Calculated properties

Crystal  Symmetry  System  Method  Remark  Result
anatase TiO<sub>2</sub>(001) bearing 4.7 terminal OH groups per nm², after uptake of 0.8 HCl per nm²  -  1.28 nm² surface cell  HSE06//r2SCAN+rVV10  a rebuilt layer, which a real surface needn't reach  valence band maximum of the slab relative to vacuum -8.32 eV; LUMO level of the slab relative to vacuum -4.53 eV
RhF + Cl⁻ channel of DEA to gaseous RhFCl  -  -  B2GP-PLYP-D3(BJ)//ωB97X-D3(BJ)  not checked against measurements  thermodynamic threshold (T = 0 K) -0.04 eV
HfO<sub>2</sub>/SiO<sub>2</sub> (IL)/Si(001)  -  O vacancy (charge 0; 2.7 Å into the amorphous SiO2 from the SiO2/HfO2 interface nearest the channel's upper face; nearest its centre are Si at 1.3 Å, Si at 1.4 Å and O at 2.2 Å) in a stack  PBEsol on HSE06 geometries  atoms' shifts narrowly missed their lab check; one small model of the interface  initial-state Si 2p BE with the defect minus that without it, for one atom 1.3 Å from the defect center -0.08 eV; initial-state Si 2p BE with the defect minus that without it, for one atom 1.4 Å from the defect center -0.18 eV; initial-state O 1s BE with the defect minus that without it, for one atom 2.2 Å from the defect center 0.06 eV; defect-induced initial-state O 1s binding-energy shift averaged over 2 atoms 2.4 Å from the defect center 0.04 eV; initial-state O 1s BE with the defect minus that without it, for one atom 2.5 Å from the defect center 0.02 eV; initial-state O 1s core-level shift (CLS) in binding energy due to the defect for a single atom at 2.7 Å from its centre (lower in value of 2 inequivalent sites there) -0.10 eV
an isolated pair of neutral Li and Pd atoms  -  lowest electronic state found, positive if the Pd end is positive  scalar-relativistic r2SCAN  -  μ(R = 1.4 Å) -2.71 D; μ(R = 1.5 Å) -2.69 D; μ(R = 1.6 Å) -2.76 D; μ(R = 1.8 Å) -3.12 D
planar-constrained hexagonal h-AlN with 8.33% of the cations replaced by Ca and 8.33% by Si  -  in-plane lattice fixed to that of wurtzite (0001) at +2% biaxial strain, one Al<sub>40</sub>Ca<sub>4</sub>Si<sub>4</sub>N<sub>48</sub> special quasirandom structure  r2SCAN+rVV10  -  average AIM (Bader) charge of Al 2.52 e; average AIM (Bader) charge of Ca 1.35 e; average AIM (Bader) charge of Si 3.16 e; average AIM (Bader) charge of N -2.48 e
amorphous In-Ga-Zn-O (In:Ga:Zn = 1:3:2)  -  Ga atom (bonded to 4 O at 1.81 to 1.90 Å) (the higher in coupling of 2 such), no defects, quench #7  HSE06 on r2SCAN geometries  such values missed their lab check; a learned potential made the glass  ⁷¹Ga quadrupole coupling constant (C_Q) 20.4 MHz
tetragonal P42/nmc HfO<sub>2</sub> with Sc substituting 3.12% of the cation sites and F substituting 1.56% of the anion sites  -  fully relaxed, single Hf<sub>31</sub>ScO<sub>63</sub>F SQS  r2SCAN+rVV10  -  volume per cation 32.99 Å³
Si–O bond scission in aqueous Si(OH)<sub>2</sub>F-OSiH<sub>3</sub>, a molecular model of SiO<sub>2</sub>, by H2O with the aid of H<sub>3</sub>PO<sub>4</sub>  -  3 extra explicit H2O, [etchant] = 1 M, associative pathway  ωB97M-V/C-PCM//B3LYP-D4  this method missed its lab check  free energy of the pre-reaction complex with respect to the isolated reactants at 25 °C 39.6 kJ mol⁻¹; G(TS1) − G(separated reactants) for Si–O formation at 25 °C 49.3 kJ mol⁻¹; Gibbs free energy of the first intermediate (adduct) relative to the separated reactants at 25 °C 57.4 kJ mol⁻¹; TS2 free energy referenced to the free reactants (H-transfer step, T = 25 °C) 51.0 kJ mol⁻¹; second-intermediate free energy referenced to the free reactants (adduct, 25 °C) 57.9 kJ mol⁻¹; ΔG(TS3, H transfer) vs. separated reactants at 25 °C 62.4 kJ mol⁻¹
HCN adsorbed on Si-terminated ZrSi2(021) (axes c < a < b)  -  -  detailed balance with unit sticking on optB88-vdW//rev-vdW-DF2  the same calculation in rev-vdW-DF2 missed its lab check on binding energies  log10 of the rate constant for desorption in s⁻¹ at 200 °C -1.3; log10 of the rate constant for desorption in s⁻¹ at 300 °C 1.9; log10 of the rate constant for desorption in s⁻¹ at 400 °C 4.1
initially clean Cu(111) after adsorption of 18.2 F atoms per nm²  -  removal of one surface atom as Cu(g), 0.66 nm² surface cell  r2SCAN+rVV10  not checked against measurements; a rebuilt layer, which a real surface needn't reach; an upper bound  removal energy at the easiest site found, with any ligands taken from the surface 4.08 eV
reaction Co(acac)3(g) + 2 SiH2Cl2(g) → CoSi2(s) + 2 CH3CCH(g) + 3 CH2CO(g) + 3 CO(g) + 7/2 H2(g) + 4 HCl(g)  -  acac: acetylacetonate  optB88-vdW//rev-vdW-DF2  this method missed its lab check, putting depositions too far uphill  electronic energy of reaction 15.28 eV; reaction Gibbs energy at 200 °C with all gaseous species at partial pressures of 1 bar 4.73 eV; reaction Gibbs energy at 300 °C with all gaseous species at partial pressures of 1 bar 2.85 eV; reaction Gibbs energy at 400 °C with all gaseous species at partial pressures of 1 bar 0.97 eV
ZrSiO<sub>4</sub>  #141  Si vacancy (VSi), charge -1, spin 1/2, about C1 symmetry, nucleus: O with 1 O at 1.31 Å, part of the defect and with the most spin  HSE  the state is in doubt  ¹⁷O A-tensor eigenvalue of smallest magnitude 56.0 MHz; ¹⁷O principal hyperfine coupling constant (middle by magnitude) 58.2 MHz; largest-magnitude principal value of the ¹⁷O hyperfine tensor -289 MHz; core contribution to the ¹⁷O Fermi contact term 96.2 MHz
gas-phase reaction Cr(iPr-amd)3 + H2O → Cr(OH)(iPr-amd)2 + HiPr-amd  -  iPr-amd: N,N'-diisopropylacetamidinato  ωB97M-V//PBE0-D3(BJ)  not checked against measurements  reaction enthalpy ΔH<sub>r</sub> at T = 298 K 76.5 kJ mol⁻¹; reaction free energy at 298 K and 1 bar 46 kJ mol⁻¹; reaction free energy at 500 K and 1 bar 28 kJ mol⁻¹; reaction free energy at 700 K and 1 bar 11 kJ mol⁻¹
amorphous In-Ga-Zn-O (In:Ga:Zn = 1:4:1)  -  O atom (bonded to 2 Ga and 1 Zn; 2.76 Å from the defect) at an O vacancy (charge +2; the missing O was bonded to 1 In and 2 Ga; nearest metals Ga at 2.4 Å, In at 2.5 Å, Ga at 2.9 Å, Ga at 2.9 Å and Ga at 3.3 Å)  HSE06 on r2SCAN geometries  such values missed their lab check; a learned potential made the glass; the sign means little, as η is near 1  ¹⁷O quadrupolar coupling constant C_Q -5.00 MHz
gas-phase reaction CoCp(CO) + SiF(OH)(OSiH3)2 → CoH(OSiF(OSiH3)2)Cp(CO)  -  second reactant: a molecular model of a silanol beside a fluoride; surface modeled: silica  ωB97X-D3(BJ)  -  ΔS<sub>act</sub> at 298 K and 1 bar (triplet PES, separated reactants as reference) -198.8 J/(mol K); zero-point correction to the triplet barrier height measured from the separated reactants -8.9 kJ mol⁻¹
Si–N bond-breaking reaction between H<sub>2</sub>F<sub>3</sub>⁻ and a cluster mimicking silicon nitride (Si(NHSiH<sub>3</sub>)<sub>2</sub>(OH)-NHSiH<sub>3</sub>) under aqueous conditions  -  3 extra explicit H2O, [etchant] = 1 M, associative pathway  ωB97M-V/SMD//B3LYP-D4  this method missed its lab check; ωB97M-V's Si-N barriers are far below those from measured etch rates  Gibbs energy of activation at 25 °C taken as the largest increase from the reactants or any preceding minimum 37.6 kJ mol⁻¹; log10(k<sub>Eyring</sub>/s⁻¹) per bond at 25 °C with 1 mol/L etchant 6.2; decimal logarithm of the second-order Eyring rate coefficient per bond in dm³ mol⁻¹ s⁻¹ at 25 °C and infinite dilution 6.2
Li2ZnGe  P63/mmc  r2SCAN structure  LAK + Boltzmann transport with a constant mean free path  the same calculation in r2SCAN missed its lab check; so anisotropic that a polycrystal's value can lie far from the mean  Hall carrier density at 295 K from the absolute value of the average Hall coefficient 0.937 ×10²² cm⁻³; Hall mobility per nm of mean free path at 295 K 1.27 cm2/V·s
amorphous In-Ga-Zn-O (In:Ga:Zn = 1:2:1)  -  In atom (bonded to 6 O; 3.72 Å from the defect) at interstitial H (charge -1; as H on metal; nearest metals Zn at 1.7 Å, Ga at 1.9 Å, Ga at 2.5 Å, Ga at 2.8 Å and Zn at 3.1 Å)  r²SCAN  not checked against measurements; a learned potential made the glass; usually not the lowest form at this charge; includes a lasting rearrangement of the glass; without the cell's charged background, about 0.2 eV higher per unit of positive charge; with the core hole its sign may differ  ΔE<sub>B</sub>(In 1s, initial state) with respect to the pristine-film In average -0.04 eV; initial-state In 1s core-level binding energy shift relative to the same atom in the defect-free structure 0.02 eV
Pd single atom + V_S(top) + V_S(bottom), nearest pair, in free-standing 1T-SnS<sub>2</sub> monolayer  -  where the atom settles on the sheet  r2SCAN+rVV10  this method missed its lab check  normal distance to the central plane of the 2D layer 0.66 Å
gas-phase reaction Sc(N(CH3)2)3 → Sc(CH3NCH2)(N(CH3)2) + HN(CH3)2  -  -  rev-vdW-DF2//PBE0-D3(BJ)  not checked against measurements  reaction enthalpy Δ<sub>r</sub>H at T = 298 K 233.6 kJ mol⁻¹
SnPd<sub>2</sub>Li  #225  -  r2SCAN+SOC + Boltzmann transport  the same calculation in r2SCAN missed its lab check; the phonons aren't converged; the lattice has imaginary phonons at 295 K in one or more functionals  resistivity due to electron-phonon scattering at 295 K 9.29 μΩ·cm; resistivity due to electron-phonon scattering at 373 K 11.9 μΩ·cm; resistivity due to electron-phonon scattering at 673 K 21.5 μΩ·cm
gaseous Hf(NMe2)4  -  name: tetrakis(dimethylamido)hafnium (TDMAH)  ωB97X-D3(BJ)  -  centre-to-ligand Hf–N distance 2.047 Å; smallest angle between two Hf–N bonds at the same Hf atom 109 degrees; largest N–Hf–N bond angle 110 degrees
reaction Ni(Cp)* + H* → Ni* + CpH* on Ni(111)  -  -  harmonic transition-state theory on r2SCAN+rVV10//rev-vdW-DF2  the same calculation in rev-vdW-DF2 missed its lab check on barriers; a lower path, on which other bonds change too, may exist; only an estimate, as no saddle converged  log10 k<sub>fwd</sub> (s⁻¹ per site, unit coverages) at 200 °C -3.0; log10 k<sub>fwd</sub> (s⁻¹ per site, unit coverages) at 300 °C -0.4; log10 k<sub>fwd</sub> (s⁻¹ per site, unit coverages) at 400 °C 1.5; log10 of the reverse rate constant in s⁻¹ at 300 °C, per site at unit coverages 8.6
bare W(110) surface  -  reaction Ru(EtCp)2 → C14H17Ru* + H* (by C-H scission; Ru(EtCp)2 = bis(ethylcyclopentadienyl)ruthenium), 1.13 nm² supercell  RPBE//r2SCAN+rVV10  r2SCAN+rVV10 missed its lab check on barriers; crowded by its periodic images  TS energy relative to separated reactants -0.52 eV
addition reaction MoOF<sub>4</sub> + N<sub>2</sub>H<sub>4</sub> → Mo(NH<sub>2</sub>NH)(OH)F<sub>4</sub> in the gas phase  -  -  transition-state theory with Eckart tunneling on ωB97M-V//ωB97X-D3(BJ)  not checked against measurements; may be far slower at low pressure  common logarithm of the limiting high-pressure reaction probability per collision at 100 °C -14.5; common logarithm of the limiting high-pressure reaction probability per collision at 200 °C -12.9; common logarithm of the limiting high-pressure reaction probability per collision at 300 °C -11.7; common logarithm of the limiting high-pressure reaction probability per collision at 400 °C -10.8
alpha-ThSi2-type LaSi2  I41/amd  r2SCAN structure  r2SCAN + Boltzmann transport with a constant mean free path  this method missed its lab check  low-field Hall coefficient R<sub>0</sub> for H ∥ a at T = 295 K -3.15 ×10⁻¹⁰ m³/C; R<sub>H</sub> (ordinary, B → 0, B ∥ c, T = 295 K, negative if electron-like) 2.10 ×10⁻¹⁰ m³/C; ordinary ⟨R<sub>H</sub>⟩ (295 K, B → 0, orientation average) -1.40 ×10⁻¹⁰ m³/C
Rh  #225  (111) cleavage with Be replacing Rh atoms at the fracture plane, 4.0 Be atoms/nm² (1 per 4 primitive surface cells), charge-neutral supercell, cleaved between atomic layers 2.19 Å apart  PBEsol on rescaled r2SCAN geometries  not checked against measurements; may be of another magnetic state  energy per unit cross-sectional area to cleave into two relaxed surfaces 4.83 J m⁻²
MoSi<sub>2</sub>  -  step running along the [1-11] direction on the (110) facet, C11b structure, unreconstructed, one layer high, from the vicinal (4 3 -1) surface with terraces 13.7 Å wide, lowest-energy edge termination in PBEsol at midway chemical potentials, whose least coordinated atom is Si with 5 neighbours, stoichiometric  GGA-PBEsol  the same calculation in r2SCAN+rVV10 missed its lab check  formation energy per step-edge period 556 meV; formation energy per unit length of step edge 123.2 meV/Å
BN  F-43m  intrinsic stacking fault on (111), under 3% tensile strain along the plane's normal, counting the work against that constant stress  PBEsol on r2SCAN geometries  -  −eΔφ across the fault, going toward the cation face (φ = electrostatic potential) 0.076 eV
OSG network (SiCOH) of composition Si<sub>30</sub>C<sub>10</sub>O<sub>55</sub>H<sub>30</sub> with a third as many CH3 groups as silicon atoms  -  one CO2 molecule, at the TS, bottleneck of one cell, d(center–nearest atom) = 1.24 Å in the unperturbed host, guest–host d<sub>min</sub> = 2.37 Å for C···H  r2SCAN+rVV10  the glass is a bond-switching model; one of the path's saddles is unconfirmed, so the barrier may be too low  harmonic vibrational frequency of the guest's highest mode with the glass atoms frozen 2410 cm^-1; guest harm. vib. freq. (2nd highest, glass fixed) 1350 cm^-1; 3rd highest harmonic frequency from the guest-only partial Hessian 640 cm^-1; guest harm. vib. freq. (4th highest, glass fixed) 630 cm^-1; guest harm. vib. freq. (5th highest, glass fixed) 190 cm^-1; guest harm. vib. freq. (6th highest, glass fixed) 140 cm^-1
β-Ga2O3  C2/m  Cl on O's site, in its lowest form at each charge  DD-r2SCAN  not checked against measurements  lowest principal value of the defect elastic dipole, q = +1, Fermi energy at the valence-band maximum (expansion positive) 9.2 eV; middle of the three eigenvalues of the elastic dipole P, charge state q = +1, Fermi level pinned at the VBM, P > 0 for expansion 11.4 eV; maximum eigenvalue of the elastic dipole tensor P<sub>ij</sub> for q = +1 and E<sub>F</sub> = E<sub>VBM</sub> (positive = expansive) 16.4 eV
α-cristobalite SiO<sub>2</sub>(101) surface with 4.9 single silanol groups per nm²  -  Al atom (in C2H6Al; bonded to 2 C, and to O of the surface) of the adsorbed product of the step O-SiMe3* + Al2Me6 → O-Al2Me5* + SiMe4 (earlier: SiMe3(NMe2) binds at O-H and loses NMe2 as HNMe2), surface coverage 0.61 nm⁻²  PBEsol ΔSCF on r2SCAN+rVV10 geometries  not checked against measurements; the product may have lower forms  core-level Al 2p3/2 binding-energy shift (relative to Al bonded to 4 C in gaseous Al2Me6) -0.09 eV